BaPdGa in P213 | DFT (r2SCAN) | formation energy: -0.71 eV/atom
Ta₇Mo in P2/m, Nb substituting for Ta (Nb_Ta) (site 2 of 4), on 1 of 28 sublattice sites | hybrid DFT (HSE06) | substitution energy: 0.04 eV